Computed values

At the r²SCAN level, YbCuAl2 (space group R-3m) shows a mean on site force constant (Yb) of 87 N/m, a mean on site force constant (Cu) of 73 N/m and a mean on site force constant (Al) of 111 N/m.